Simulation summary

crystal	space group	case	method	remark	highest-frequency Γ mode without LO–TO splitting [cm⁻¹]
SrHg2In2	#139	-	rev-vdW-DF2	without LO-TO splitting	122
CsZn2BO3Cl2	#155	-1.5% biaxial strain in the (0001) plane, other dimensions held	r²SCAN	without LO-TO splitting	1286
BaAgGaSn2	#107	-	PET-OMat-S (machine-learned potential)	without LO-TO splitting	180
ZrSb2O6F2	P-3m1	-	SevenNet-0+D3(BJ) (machine-learned potential)	without LO-TO splitting	893